First-principles data

Q: What does HSE give for monoclinic Sr3Mg2Zn7 in C2/m, no. 12?
A: The computed band gap Eg is 0.00 eV.

Task: estimate the GGA-PBEsol result for tetragonal Sn4S5 in I4/m, no. 87.
Answer: average DOS within approximately ±0.4 eV of the Fermi level 0.393 states/eV per atom

Q: What does HSE give for a sheet of Bi2Sb4S4Te5?
A: The IP is 5.42 eV.

Task: estimate the rSCAN result for orthorhombic Sr3SSe2 in Immm, no. 71.
Answer: hole conductivity effective mass (directional harmonic mean) 0.491 m₀

Q: What does HSE give for Pt3Cu2In in Cmmm?
A: The computed band gap Eg is 0.00 eV.

Task: estimate the r²SCAN result for hexagonal Y3IrAu2In3(10-10) in P-62m, no. 189 (film thickness 6.6 Å).
Answer: surface energy 1.33 J/m2

Q: What does r²SCAN+D4 give for rhombohedral Cd2Zn3S2Se3 in R3m, no. 160?
A: The hole conductivity effective mass (directional harmonic mean) is 0.410 m₀.

Task: estimate the r²SCAN result for Pb substituting for As in BaScAs in P4/nmm (1 in 8).
Answer: a 4.408 Å, lattice parameter c 10.68 Å, average bond length at the dopant site (4 nearest neighbors) 2.993 Å and atomic volume change ΔΩ/Ω0 2.103 %

Q: What does r²SCAN+rVV10 give for trigonal YSiTe3 in P-31m, no. 162?
A: The hole conductivity effective mass (directional harmonic mean) is 0.356 m₀.

Task: estimate the GGA-PBEsol result for the (110) surface of TiNbSi4 in F222 (6.2 Å film).
Answer: mean nearest-neighbour distance 2.443 Å, vertical distance between the film's topmost and bottommost nuclei 5.561 Å and shortest interatomic contact 2.376 Å

Task: estimate the r²SCAN+rVV10 result for tetragonal MoRh2Co(100) in I4/mmm, no. 139 (film thickness 3.8 Å) (remark: doubtful: it includes the strain energy of another functional's geometry).
Answer: surface energy 3.08 J/m2

Q: What does LDA give for neutral antisite Zr on the Ti sublattice in tetragonal Hf3ZrTi2N6 in P4/mmm, no. 123 (48-atom supercell)?
A: The average DOS within approximately ±0.4 eV of the Fermi level is 0.381 states/eV per atom.